DFT results

formula	space group	system	method	remark	result
Ta(NH)Br3(a) + H(a) → Ta(NH)Br2(a) + HBr(a) on an ε-TaN(10-11) slab terminated by N atoms	-	-	rev-vdW-DF2	this method missed its lab check; the path may rise further; only an estimate, as no saddle converged	activation energy relative to the separately adsorbed reactants 4.69 eV
insertion reaction SiCl4 + SiCl2 → Si2Cl6 in the gas phase	-	-	ωB97M-V//ωB97X-D3(BJ)	-	Δ_rH(298 K) -129.5 kJ/mol; free enthalpy of reaction Δ_rG at 100 °C and 1 bar -65.7 kJ/mol; free enthalpy of reaction Δ_rG at 200 °C and 1 bar -47.4 kJ/mol; free enthalpy of reaction Δ_rG at 300 °C and 1 bar -29.1 kJ/mol; free enthalpy of reaction Δ_rG at 400 °C and 1 bar -10.9 kJ/mol
amorphous InGaZnO4 surface with OH at an areal density of 6.9 nm⁻²	-	C atom (bonded to H, 2 C and Zr; one of 5 alike) of intact adsorbed ZrCp(NMe2)3, coverage 0.86 per nm²	PBEsol ΔSCF on r²SCAN+rVV10 geometries	its lab check passed, but had no case like this; one small patch, and a learned potential made the glass; the surface is metastable, as it has a lower form; at best metastable, as a reacted form is lower	C 1s core ionization energy (relative to the vacuum level of the surface with no adsorbate, calibrated using one experimental peak) 290.02 eV
hexafluoroacetylacetone (enol) adsorbed on bare rutile TiO2(110)	-	coverage 0.87 per nm², intact	r²SCAN+rVV10	at best metastable, as a reacted form is lower in r2SCAN+rVV10	surface deformation energy 2.50 eV; deformation energy of the adsorbate 3.13 eV; adsorbate-surface interaction energy relative to the deformed fragments -7.38 eV; nonlocal correlation contribution to the adsorption energy (dispersion) -0.71 eV
Na–Xe pair (neutral atoms, isolated)	-	lowest electronic state found	scalar-relativistic r²SCAN	-	energy of the second-lowest electron configuration found relative to the lowest at r = 0.4 Å 0.33 eV; energy of the second-lowest electron configuration found relative to the lowest at r = 0.45 Å 0.77 eV; energy of the second-lowest electron configuration found relative to the lowest at r = 0.5 Å 0.02 eV; energy of the second-lowest electron configuration found relative to the lowest at r = 0.6 Å 0.12 eV; energy of the second-lowest electron configuration found relative to the lowest at r = 0.7 Å 0.97 eV; energy of the second-lowest electron configuration found relative to the lowest at r = 0.8 Å 0.96 eV
the gas-phase dissociation BH(CO)⁺ → BH + CO⁺	-	-	ωB97M-V//ωB97X-D3(BJ)	not checked against measurements; unsure, as CCSD(T) disagrees	reaction energy for dissociation at 0 K 6.92 eV
monoclinic HfO2 of space group P21/c doped with Y at a 12.5% cation-site fraction and F at a 6.25% anion-site fraction	-	stress-free, one quasi-random Hf28Y4O60F4 cell	DFT (LDA)	-	mean strain-clamped static permittivity, electronic plus ionic 16.6; minimum principal value of the static relative permittivity tensor at fixed strain 14.1; intermediate principal static κ at fixed strain 17.3; highest principal static relative permittivity at constant strain 18.3
an O vacancy holding two H in amorphous In-Zn oxide (In:Zn = 1:3)	-	7 sampled sites that can trap electrons, Fermi level at the conduction band minimum	hybrid DFT (HSE06)	a learned potential made the glass; not checked against measurements	fraction of sites with stable charge state +2 100 %
gallium(III) nitride	-	complex of a Ga-site vacancy and an O-on-N substitution, charge 0, spin 1, about Cs symmetry	PBEsol on HSE06 geometries	the ground state is unsure	combined contribution of all gallium atoms to the net spin magnetisation 0.01 electrons; combined contribution of all nitrogen atoms to the net spin magnetisation 1.99 electrons; combined contribution of all oxygen atoms to the net spin magnetisation 0.00 electrons
gaseous PdMe	-	name: methylpalladium	ωB97X-D3(BJ)	-	Hirshfeld charge of the palladium atom 0.28 e; sum of Hirshfeld atomic charges over the CH3 ligand -0.28 e; net Hirshfeld spin population at the Pd site 0.80; integrated Hirshfeld spin density on the methyl group 0.20
LaIr3	R-3m, rhombohedral	r2SCAN structure	HSE06 + Boltzmann transport with a constant mean free path	not checked against measurements	transverse orbital magnetoresistance Δρ/ρ at Bλ = 100 T nm (averaged over three axes) 3.7 %; transverse orbital magnetoresistance Δρ/ρ at Bλ = 1000 T nm (averaged over three axes) 74 %; longitudinal orbital MR ratio [ρ(B) − ρ(0)]/ρ(0) at Bℓ = 100 T nm, three-axis mean 1.8 %; longitudinal orbital MR ratio [ρ(B) − ρ(0)]/ρ(0) at Bℓ = 1000 T nm, three-axis mean 29 %
gas-phase reaction CuCp(vtms) → CuCp + SiMe3(vinyl)	-	vtms: vinyltrimethylsilane	a collision-limit estimate on r²SCAN-D4//PBE0-D3(BJ)	not checked against measurements	maximum possible log10 k∞ at 200 °C, k∞ in s⁻¹ -6.8; maximum possible log10 k∞ at 300 °C, k∞ in s⁻¹ -2.3; maximum possible log10 k∞ at 400 °C, k∞ in s⁻¹ 0.9
hydroxylated monoclinic HfO2(-111) surface (2.3 terminal OH/nm², 2.3 bridging OH/nm²)	-	Hf atom (in C4H13HfN2O; bonded to O and 2 N, and to 2 O of the surface) of the adsorbed product of the step O-Hf(NMe2)3* + H2O → O-Hf(NMe2)2(OH)* + HNMe2 (earlier: Hf(NMe2)4 binds at O-H and loses NMe2 as HNMe2), coverage 0.76 per nm²	r²SCAN ΔSCF on r²SCAN+rVV10 geometries	its lab check passed, but had no case like this; its calibration, in a metal, may not carry over; the product may have lower forms; less sure for a transition metal in a compound	Hf 4f7/2 core ionization energy (relative to the vacuum level of the surface with no adsorbate, calibrated using one experimental peak) 20.94 eV
aqueous [Fe(CN)6]⁴⁻	-	octahedral, singlet, ligand bound by 6 C; ligand, in any protonation state: cyanide	ωB97M-V/SMD//B3LYP-D4 with no outer waters	-	IAO charge on Fe 0.57 e; average charge of one CN ligand from intrinsic atomic orbital analysis -0.76 e
gaseous trimethylarsine (AsMe3)	-	As atom (bonded to 3 C), isolated molecule	RPBE ΔSCF on r²SCAN+rVV10 geometries	its lab check passed, but lacked some of these elements	ΔE_B(As 3d5/2) relative to As bound to 3 H in AsH3(g) -1.24 eV
SiH3CH2CHCH2* → CH2CHCH2* + SiH3* on Si-terminated NiSi2(111)	-	-	optB88-vdW//rev-vdW-DF2	the same calculation in rev-vdW-DF2 missed its lab check	activation barrier relative to the adsorbed reactant 1.16 eV; TS energy vs. gas-phase reactant 0.04 eV
tetragonal (P42/nmc) ZrO2 with Gd on 6.25% of the cation sites, Ti on 3.12% of the cation sites and compensating vacancies on 1.56% of the O sites	-	stress-free, one quasi-random Zr29Gd2TiO63 cell	DFT-PBEsol	not checked against measurements	mean high-frequency relative permittivity 5.54
reaction Co(Me-amd)2(g) + 6 SiH2Cl2(g) → CoSi2(s) + 2 CH3NC(CH3)NCH2(g) + 4 SiHCl3(g) + 5 H2(g)	-	Me-amd: N,N'-dimethylacetamidinate	optB88-vdW//rev-vdW-DF2	this method missed its lab check, putting depositions too far uphill	reaction energy (electronic) 0.11 eV; Gibbs reaction energy at 200 °C, all gases at 1 bar each -2.26 eV; Gibbs reaction energy at 300 °C, all gases at 1 bar each -2.65 eV; Gibbs reaction energy at 400 °C, all gases at 1 bar each -3.06 eV
(0001)-oriented α-quartz (SiO2) with 9.7 × 10¹⁴ geminal surface hydroxyls per cm²	-	etch step (*O)2SiF2 + CHF3(g) → (*O)SiF3 + *OCHF2 (CHF3 breaking the Si-O back bond), 1.44 nm² cell	r²SCAN+rVV10	charges from the smooth valence density	AIM atomic charge of the reacting O at the TS geometry -1.51 e; AIM atomic charge of the reacting Si at the TS geometry 3.29 e; AIM atomic charge of the reacting C at the TS geometry 1.63 e; AIM atomic charge of the reacting F at the TS geometry -0.85 e
crystalline InGaZnO4 (R3m) at a substitutional Ce doping level of 3.1×10²¹/cm³ (In-site fraction 25%)	-	crystal with Ga and Zn in separate layers, periodic array of neutral dopants, at the undoped r2SCAN lattice, no spin-orbit coupling	TASK on r²SCAN geometries	not checked against measurements; dopant states pin the Fermi level, so the carrier count is an estimate	mean energy of the second-lowest majority-spin Ce f level in the conduction band (above the valence band edge) 4.62 eV; bottom of the second-lowest majority-spin Ce f level in the conduction band (above the valence band edge) 4.55 eV; top of the second-lowest majority-spin Ce f level in the conduction band (above the valence band edge) 4.64 eV; filling of the second-lowest majority-spin Ce f level in the conduction band 0.0 %; share on Ce of the second-lowest majority-spin Ce f level in the conduction band 92 %
gaseous SiCl2(OSiMe3)⁺	-	singlet, cation of: dichloro(trimethylsiloxo)silicon	ωB97X-D3(BJ)	-	Hirshfeld charge on the central silicon 0.69 e; q_Hirshfeld per Cl atom 0.09 e; Hirshfeld charge on the trimethylsiloxo ligand 0.13 e
Ruddlesden-Popper Sr3Ti2O7 with 4 Pb for Sr in 2 formula units	-	lowest arrangement found, stress-free, space group P-1	DFT-PBEsol	not checked against measurements; functionals give different space groups	lowest optical phonon frequency at q = 0 (24-atom cell, no non-analytic correction) 39 cm⁻¹; max. optical phonon freq. at Γ (24-atom cell, no NAC) 805 cm⁻¹
gaseous cyclo[C(O)CH2CHCHCHCHCHCH]	-	-	PBE0-D3(BJ)	-	μ_D 3.88 D; orbital energy of the HOMO, ε_HOMO -6.75 eV; calculated HOMO-LUMO gap 4.67 eV; zero-point energy 364.4 kJ/mol; standard absolute entropy, 298 K 359 J/(mol K)
3C-carborundum	-	Ni-on-C substitution, neutral	r²SCAN + T-matrix and Boltzmann transport	this method missed its lab check; may not be converged in the phonon mesh	k_L (300 K, defect conc. 1e17 cm⁻³) 497 W m⁻¹ K⁻¹; lattice thermal conductivity at 300 K for a defect concentration of 1 × 10¹⁸ cm⁻³ 453 W m⁻¹ K⁻¹; lattice thermal conductivity at 300 K for a defect concentration of 1 × 10¹⁹ cm⁻³ 322 W m⁻¹ K⁻¹; κ_L at 300 K with 1 × 10²⁰ defects/cm³ 142 W m⁻¹ K⁻¹
the gas-phase dissociation Fe(CO)3(NCMe)⁺ → Fe(CO)3 + MeCN⁺	-	NCMe: acetonitrile	ωB97M-V//ωB97X-D3(BJ)	not checked against measurements; a ground state's spin is unsure	reaction energy for dissociation at 0 K 7.19 eV
Cu–In pair (neutral atoms, isolated)	-	lowest electronic state found	scalar-relativistic r²SCAN	-	energy of the second-lowest electron configuration found relative to the lowest at r = 1.4 Å 0.45 eV; energy of the second-lowest electron configuration found relative to the lowest at r = 1.5 Å 0.07 eV; energy of the second-lowest electron configuration found relative to the lowest at r = 1.6 Å 0.22 eV; energy of the second-lowest electron configuration found relative to the lowest at r = 1.8 Å 0.64 eV; energy of the second-lowest electron configuration found relative to the lowest at r = 2 Å 0.94 eV
amorphous Ga-Zn-O with Ga:Zn = 2:1	-	H on metal at interstitial H (charge -1)	HSE06 on r²SCAN geometries	such values missed their lab check, which had only other elements; a learned potential made the glass; most sites include a lasting rearrangement of the glass; most sites probably have a lower form	absolute ²H quadrupole coupling constant C_Q, averaged over 6 sites 0.069 MHz; ²H C_Q magnitude (min. of 6 sites) 0.049 MHz; max abs(C_Q) for ²H over 6 sites 0.088 MHz; 1σ spread in the magnitude of C_Q(²H) across 6 sites 0.016 MHz
half-monolayer (2×1) phase of O in triply coordinated sites on Mo(110)	-	C atom (in C2H5O; bonded to 2 H, O and C) of reacted SiMe3(OEt) (split into C3H9Si (on O) and C2H5O (on Mo)), coverage 0.89 per nm²	r²SCAN ΔSCF on r²SCAN+rVV10 geometries	not checked against measurements; other products may be lower	core-level C 1s binding-energy shift (relative to C bonded to 2 H, O and C in gaseous SiMe3(OEt), after adding the adsorbate-free surface's work function) -0.72 eV; initial-state part of the C 1s shift (relative to C bonded to 2 H, O and C in gaseous SiMe3(OEt), after adding the adsorbate-free surface's work function) 1.52 eV; final-state (screening) part of the C 1s shift (relative to C bonded to 2 H, O and C in gaseous SiMe3(OEt), after adding the adsorbate-free surface's work function) -2.24 eV
Si(100)-(2×1):Cl with one Cl per dimer atom	-	reaction SiH3Me → SiH2Me* + H* (opening one of the surface's Si-Si bonds; SiH3Me = methylsilane), 1.18 nm² cell, gas at 10 Pa	transition-state theory on HSE06-D3(BJ)//r²SCAN+rVV10	r2SCAN+rVV10 missed its lab check on sticking probabilities; a higher saddle may lie on the way; with estimated vibrations	log10 of the rate constant from the adsorbed state in s⁻¹ at 250 °C -9.1
gas-phase reaction Rh(thd)(cod) → Rh(thd) + cod	-	cod: 1,5-cyclooctadiene, thd: 2,2,6,6-tetramethyl-3,5-heptanedionato	a collision-limit estimate on PBE0-D3(BJ)	not checked against measurements; the functionals disagree widely; a ground state's spin is unsure	maximum possible log10 k∞ at 200 °C, k∞ in s⁻¹ -20.1; maximum possible log10 k∞ at 300 °C, k∞ in s⁻¹ -12.9; maximum possible log10 k∞ at 400 °C, k∞ in s⁻¹ -7.9
free-standing (111) slab of monoclinic (P21/c) ZrO2 with 8 cation layers	-	with 4 H2O taken up on each face per 49 Å² cell	LDA on r²SCAN+rVV10 geometries	not checked against measurements	formation energy relative to monoclinic P21/c bulk and gas-phase H2O at 0 K -98.7 meV per cation
In-As bond oxidation in an aqueous medium with Br2 as the oxidizing agent (InAs represented by an InCl2(H2O)-AsH2 cluster)	-	3 further explicit waters, etchant at 1 mol/L, an alternative to the lowest path found, multistep oxidation	PBE0-D3(BJ)/SMD//B3LYP-D4	this method missed its lab check; rough, as a constrained structure stands in for a saddle; the vibrations don't confirm a saddle; the metal has fewer neighbors than in many solids, so may react far more easily than its film; the metal may hold too few waters; ωB97M-V's barriers on metals are below measured ones	Gibbs free energy barrier at 25 °C (largest rise from the reactants or any preceding minimum) 15.0 kJ/mol